Computed values

formula	space group	functional	result
CuCd2(PO4)2	P-1	r2SCAN+U	ρ 4.83 g/cm^3; E_compound − E_competing phases -18 meV/atom
MgGa3	Pm-3m	DFT (r2SCAN)	ρ 5.45 g/cm^3; E_compound − E_competing phases 78 meV/atom; E_coh 2.60 eV atom⁻¹; DOS(E_F) 0.30 per eV per atom